{"compound": "Sc2SnSe", "space_group": "R-3m", "method": "optB88-vdW", "remark": "doubtful: it relaxed to a cell whose proportions differ from the given one's by over 8%", "formation energy from the elements [eV atom⁻¹]": -1.13}
{"compound": "CdIn4P4S", "space_group": "R3m, #160", "method": "r2SCAN meta-GGA", "formation energy from the elements [eV atom⁻¹]": -0.46}
{"compound": "Rb4HI2Cl", "space_group": "Cmmm, #65", "method": "DFT (PBEsol)", "formation energy from the elements [eV atom⁻¹]": -1.30}
{"compound": "W3Mo5", "space_group": "Im-3m", "method": "vdW-DF3-opt1", "remark": "doubtful: it includes the strain energy of another functional's geometry", "formation energy from the elements [eV atom⁻¹]": -0.01}